According to r²SCAN, an ordered alloy with Si on 1 of 16 Ge sites in Ge (Fd-3m) (neutral Ge15Si cell of symmetry R3m, in tension along [111], other stresses relaxed) has a distance between the Ge-Ge neighbours that the load stretches most (at 12.5% tensile strain) of 2.722 Å, a distance between the Ge-Ge neighbours that the load stretches most (at 15% tensile strain) of 2.792 Å, a distance between the Ge-Ge neighbours that the load stretches most (at 17.5% tensile strain) of 2.875 Å and a distance between the Ge-Ge neighbours that the load stretches most (at 20% tensile strain) of 2.960 Å.